First-principles data

## NaLi₇Zn₄Ge₄Se₈S₈ (space group P1)
r2SCAN+rVV10 results
shear modulus μ: 14 GPa
Young's modulus of elasticity: 39 GPa

## Cs₄Fe₅Ge₇O₂₄ (space group P-1)
r2SCAN+U results
shear modulus μ: 16 GPa
Young's modulus of elasticity: 43 GPa